Computed values

Compound & Case & Method & Remark & Result \\
\hline
Cl/Si(100)-(2×1) (1 ML, one Cl per dimer atom) & N atom (bonded to H and 2 C) of intact adsorbed imidazole, adsorption density 0.85 nm⁻² & r2SCAN ΔSCF on r2SCAN+rVV10 geometries & not checked against measurements; a bond of the surface opens & initial-state part of the N 1s shift (relative to N bonded to H and 2 C in gaseous imidazole) 2.57 eV \\
pristine TiN(100) & N atom (in C9H17HfN2; bonded to 2 C and Hf, and to Ti of the surface; one of 2 alike) of the adsorbed product of the step HfCp(NMe2)3 → Hf(C5H5)(NMe2)2* + NMe2*, adsorption density 0.86 nm⁻² & r2SCAN ΔSCF on r2SCAN+rVV10 geometries & not checked against measurements; the program warned about the relaxation's electronic state; the product may have lower forms & initial-state part of the N 1s shift (relative to N bonded to 2 C and Hf in gaseous HfCp(NMe2)3, after adding the adsorbate-free surface's work function) 0.93 eV \\
SiO2 over Si3N4 & N atom (bonded to 3 Si at 1.67 to 1.84 Å; 1.8 Å from the defect's centre; 1.8 Å into the amorphous Si3N4 from the interface) at a Si dangling bond (backed by two N and one O) (charge 0; spin moment 1 μB; 0.7 Å into the amorphous Si3N4 from the interface) in a stack & PBEsol ΔSCF on HSE06 geometries & atoms' shifts narrowly missed their lab check; one small model of the interface & initial-state part of the N 1s shift (relative to the same atom without the defect) 0.09 eV; final-state (screening) part of the N 1s shift (relative to the same atom without the defect) -0.13 eV \\
bare CoSi2(111) slab whose topmost trilayer is Si–Co–Si & N atom (bonded to 2 C and Zr) of intact adsorbed Zr(NMe2)4, adsorption density 0.91 nm⁻² & r2SCAN ΔSCF on r2SCAN+rVV10 geometries & not checked against measurements & initial-state part of the N 1s shift (relative to N bonded to 2 C and Zr in gaseous Zr(NMe2)4, after adding the adsorbate-free surface's work function) 2.16 eV \\
clean NiSi(010) surface (indexed in Pnma with b as the shortest axis) & N atom (bonded to 3 C and Al) of intact adsorbed AlH3(NMe3), adsorption density 0.89 nm⁻² & r2SCAN ΔSCF on r2SCAN+rVV10 geometries & not checked against measurements; the thin slab distorts; the surface is metastable, as it has a lower form; at best metastable, as a reacted form is lower & initial-state part of the N 1s shift (relative to N bonded to 3 C and Al in gaseous AlH3(NMe3), after adding the adsorbate-free surface's work function) 2.06 eV \\
Si3N4 on the polar faces of GaN & N atom (bonded to 3 Si at 1.74 to 1.78 Å; 2.9 Å from the defect's centre; 4.2 Å into the amorphous Si3N4 from the interface at the Ga face (0001) of GaN) at an N vacancy (charge 0; spin moment 1 μB; 5.1 Å into the amorphous Si3N4 from the interface at the Ga face (0001) of GaN) in a stack & PBEsol ΔSCF on HSE06 geometries & atoms' shifts narrowly missed their lab check; one small model of the interface; includes a wider rearrangement of the stack; atoms move off their sites & initial-state part of the N 1s shift (relative to the same atom without the defect) 0.36 eV; final-state (screening) part of the N 1s shift (relative to the same atom without the defect) -0.37 eV \\
dried amorphous SiO2, with strained, exposed Si and 1.4 free OH per nm² & N atom (bonded to C and N) of intact adsorbed 1,2,4-triazole, coverage 0.69 per nm² & r2SCAN ΔSCF on r2SCAN+rVV10 geometries & not checked against measurements; one small patch, and a learned potential made the glass; the surface is metastable, as it has a lower form & initial-state part of the N 1s shift (relative to N bonded to C and N in gaseous triazole) 2.24 eV \\
β-trisilicon tetranitride & carbon at an interstitial site (C_i), charge +4, atom: N with 1 C at 1.33 Å and 2 Si at 1.77 Å, 1.3 Å from the defect & r2SCAN ΔSCF & such values missed their lab check & initial-state part of the N 1s shift (relative to the same site in the perfect crystal) 4.42 eV \\
clean monoclinic HfO2(-111) surface & N atom (bonded to N) of intact adsorbed N2O, adsorption density 0.76 nm⁻² & r2SCAN ΔSCF on r2SCAN+rVV10 geometries & not checked against measurements & initial-state part of the N 1s shift (relative to N bonded to N in gaseous N2O) 0.99 eV \\
ruthenium (0001) bearing a complete H adlayer in the fcc positions & N atom (in C2H7N, which has no bond to the surface; bonded to H and 2 C) of reacted Sn(NMe2)4 (split into C6H18N3Sn (on Ru) and C2H7N (with H from the slab, with no bond to the surface)), adsorption density 0.99 nm⁻² & r2SCAN ΔSCF on r2SCAN+rVV10 geometries & not checked against measurements; other products may be lower & initial-state part of the N 1s shift (relative to N bonded to 2 C and Sn in gaseous Sn(NMe2)4, after adding the adsorbate-free surface's work function) 1.66 eV \\
hydroxylated h-La2O3(0001) with 10.0 OH nm⁻² & N atom (in C9H17N2Zr; bonded to 2 C and Zr; accepting an H bond from O; one of 2 alike) of the adsorbed product of the step O-H* + ZrCp(NMe2)3 → O-Zr(C5H5)(NMe2)2* + HNMe2, adsorption density 0.83 nm⁻² & r2SCAN ΔSCF on r2SCAN+rVV10 geometries & not checked against measurements; one of several forms of this termination; the surface is metastable, as it has a lower form; the product may have lower forms & initial-state part of the N 1s shift (relative to N bonded to 2 C and Zr in gaseous ZrCp(NMe2)3) -1.03 eV \\
Al2O3 film on the Al0.25Ga0.75N(0001) substrate & N atom (bonded to 1 Al at 1.87 Å and 3 Ga at 1.94 to 1.97 Å; 3.3 Å from the defect's centre; 6.1 Å into the Al0.25Ga0.75N from the interface at the N face (000-1) of Al0.25Ga0.75N) at an N vacancy (charge 0; spin moment 1 μB; 6.1 Å into the Al0.25Ga0.75N from the interface at the N face (000-1) of Al0.25Ga0.75N) in a stack & PBEsol ΔSCF on HSE06 geometries & atoms' shifts narrowly missed their lab check; one small model of the interface; the glass has partly ordered & initial-state part of the N 1s shift (relative to the same atom without the defect) -0.13 eV; final-state (screening) part of the N 1s shift (relative to the same atom without the defect) -0.14 eV \\